DFT results

- Cd$_{2}$MgO$_{12}$Sn$_{4}$Zn (space group R3, rhombohedral): DFT (PBEsol) (remark: doubtful: it includes the strain energy of another functional's geometry) ΔH$_{mix}$ relative to CdZnSn$_{2}$O$_{6}$ (R3) and CdMgSn$_{2}$O$_{6}$ (R3) 0.294 meV/atom